Simulation summary

We ran r2SCAN on La3InC (space group Pm-3m) and found that its density ρ is 6.23 g/cc, its energy above the lowest-energy combination of other phases is 6 meV/atom, its energy of cohesion is 4.82 eV/atom and its density of states at the Fermi level is 0.55 per eV per atom.
We ran r2SCAN on AgCd₂AlS₄ (space group Pmn2₁, No. 31) and found that its density ρ is 4.35 g/cc, its energy above the lowest-energy combination of other phases is -2 meV/atom and its energy of cohesion is 3.42 eV/atom.
We ran r2SCAN on Yb₂MgS₄ thiospinel and found that its density ρ is 4.96 g/cc, its energy above the lowest-energy combination of other phases is 57 meV/atom and its energy of cohesion is 4.42 eV/atom.
We ran r2SCAN+rVV10 on Li₂In₂GeS₆ (space group Cc, No. 9) and found that its density ρ is 3.42 g/cc, its energy above the lowest-energy combination of other phases is 1 meV/atom and its energy of cohesion is 3.75 eV/atom. Experiment gives it a density of 3.444 g/cm³ (monoclinic, calculated from X-ray cell).
We ran r2SCAN+rVV10 on β-GeSe₂ and found that its density ρ is 4.34 g/cc, its energy above the lowest-energy combination of other phases is 9 meV/atom and its energy of cohesion is 3.45 eV/atom. As measured, GeSe2 (P21/c) has a density of 4.39 g/cm³ (layered, α-GeS2 type). As measured, GeSe2 (phase not stated) has a cohesive energy of 3.14 eV per atom (heats of formation).
We ran r2SCAN on Hf2Ni2Si3 (space group Cmcm) and found that its density ρ is 9.26 g/cc, its energy above the lowest-energy combination of other phases is 52 meV/atom, its energy of cohesion is 5.91 eV/atom and its density of states at the Fermi level is 0.36 per eV per atom.
When Li₃Ba₄H₁₀ (space group I4/mmm, No. 139) is calculated with r2SCAN+rVV10, the density ρ is 4.02 g/cc, the energy above the lowest-energy combination of other phases is 34 meV/atom, the energy of cohesion is 2.78 eV/atom and the density of states at the Fermi level is 0.18 per eV per atom.
When CsAuTe (space group Pmma) is calculated with r2SCAN+rVV10, the density ρ is 6.51 g/cc, the energy above the lowest-energy combination of other phases is -57 meV/atom and the energy of cohesion is 3.16 eV/atom.